Computed values

Calculations on a film of Sc3Si5 on AlSb(001) with r2SCAN with HSE06 band edges (remark: this method failed a lab check: a barrier's change between two contacts on one III–V crystal; this method failed a lab check: a barrier's change between two nitrides or other such compounds on Si or Ge) yield an n-type Schottky barrier of 0.73 eV and a p-type Schottky barrier of 0.85 eV. Calculations on the fluorite-type NiSi2(111)/cubic CeO2(111) interface with r2SCAN+rVV10 with HSE06 band edges (remark: this method failed a lab check: a barrier's change between two metals on one substrate) yield an n-type Schottky barrier of 0.73 eV and a p-type Schottky barrier of 2.75 eV.